{"compound": "BeSnAsP", "space_group": "Cc", "method": "DFT-HSE06", "high-frequency dielectric constant": 10.2, "optical refractive index": 3.19, "birefringence Δn": 0.107, "sub-bandgap reflectance": 0.273, "α_el [Å³ per formula unit]": 15.1}
{"compound": "Ag2AuAsS4", "space_group": "I-4, tetragonal", "method": "DFT-HSE06", "high-frequency dielectric constant": 8.05, "optical refractive index": 2.84, "birefringence Δn": 0.100, "sub-bandgap reflectance": 0.229, "α_el [Å³ per formula unit]": 30.2}
{"compound": "wurtzstannite Cu2HgGeS4", "method": "DFT-r2SCAN", "high-frequency dielectric constant": 9.74, "ε_ion": 4.37, "optical refractive index": 3.12, "birefringence Δn": 0.111, "sub-bandgap reflectance": 0.265, "α_el [Å³ per formula unit]": 28.3}
{"compound": "chalcophanite (ZnMn3O7·3H2O)", "method": "DFT-HSE06", "high-frequency dielectric constant": 4.64, "optical refractive index": 2.15, "birefringence Δn": 0.557, "sub-bandgap reflectance": 0.134, "α_el [Å³ per formula unit]": 21.8}